Computed values

At the DFT-PBEsol level, RuCoPtAg in #47 (at 3 GPa) shows a DOS near EF (about ±0.2 eV) of 1.503 states/eV per atom, a mean carrier speed at the Fermi energy of 2.580 10⁵ m/s, a near-EF spin polarization of -23.43 % and a largest atomic spin magnetic moment of 1.650 Bohr magnetons. According to DFT-PBEsol, an atomically thin sheet of HfPtSe₃Te (biaxial strain ε∥ = -0.8%) (remark: doubtful) has a DOS near EF (about ±0.2 eV) of 0.178 states/eV per atom. According to r²SCAN+rVV10, 1T-TaS2 in P-3m1 has a DOS near EF (about ±0.2 eV) of 0.504 states/eV per atom and a mean carrier speed at the Fermi energy of 5.272 10⁵ m/s. At the DFT-PBE level, TiHf₃C₃N in #160 (+2% (0001) biaxial strain, out-of-plane dimension fixed) shows a DOS near EF (about ±0.2 eV) of 0.146 states/eV per atom, an energy difference ΔE with respect to the unstrained lattice of 17.10 meV atom⁻¹ and a mean in-plane stress (negative in compression) of 11.25 GPa. According to LDA (VWN), FeNi₂Ge in #123 (+2% (001) biaxial strain, out-of-plane dimension fixed) (remark: not the ground state) has a DOS near EF (about ±0.2 eV) of 0.888 states/eV per atom, a mean carrier speed at the Fermi energy of 1.850 10⁵ m/s, a near-EF spin polarization of -68.48 % and a largest atomic spin magnetic moment of 2.074 Bohr magnetons. At the DFT-PBEsol level, Ir₂Pd₃ in #71 (+1.2% [001]/[100] shear strain) shows a DOS near EF (about ±0.2 eV) of 1.337 states/eV per atom, an energy difference ΔE with respect to the unstrained lattice of 0.524 meV atom⁻¹ and a τ_shear of 0.978 GPa. At the DFT-PBE level, MgCuAl2 in Cmcm (+0.75% shear strain between [100] and [010]) shows a DOS near EF (about ±0.2 eV) of 0.275 states/eV per atom, an energy difference ΔE with respect to the unstrained lattice of 0.107 meV atom⁻¹ and a τ_shear of 0.262 GPa. At the DFT (r2SCAN) level, ZrPt₂NiGe₄ in #6 shows a DOS near EF (about ±0.2 eV) of 0.456 states/eV per atom. According to DFT-PBE, Ti₃AlN₄ in #12 (same cell size and shape as Sc₃AlN₄) has a DOS near EF (about ±0.2 eV) of 0.487 states/eV per atom. At the DFT (r2SCAN) level, NbMo₃N₄ in #187 (+2% (101̄0) biaxial strain, out-of-plane dimension fixed) shows a DOS near EF (about ±0.2 eV) of 0.351 states/eV per atom, an energy difference ΔE with respect to the unstrained lattice of 21.11 meV atom⁻¹ and a mean in-plane stress (negative in compression) of 16.04 GPa. At the DFT-PBEsol level, AgTaP₂ in #166 (remark: doubtful: the k-mesh, or the interpolation on it, may be too coarse) shows a DOS near EF (about ±0.2 eV) of 0.350 states/eV per atom. According to DFT-PBE, Ag₆InSi in #123 ((001) biaxial strain, ε = +0.5%) has a DOS near EF (about ±0.2 eV) of 0.296 states/eV per atom, an energy difference ΔE with respect to the unstrained lattice of 0.114 meV atom⁻¹ and a mean in-plane stress (negative in compression) of 0.253 GPa.